1. LaLu2YO6 (space group No. 6): SevenNet-l3i5+D3(BJ) (machine-learned potential) shear sound speed (polycrystalline) 2.398 km/s, Debye temperature from elastic constants 334.9 K
2. tetragonal double perovskite Sr2GaSbO6, neutral O vacancy (VO) (4-fold site), 40-atom cell, from the pure elements: r2SCAN meta-GGA E_form 3.93 eV